Computed values

According to r2SCAN+rVV10, cubic Ir1 S2 (Fd3̄m, #227) has a density of 7.39 g/cm³, a cohesive energy of 4.88 eV/atom and a states at Fermi level of 1.154 per eV per atom. As measured, Ir1 S2 (Pnma) has a density of 8.43 g/cm³ (300 K) and a cohesive energy of 4.77 eV per atom.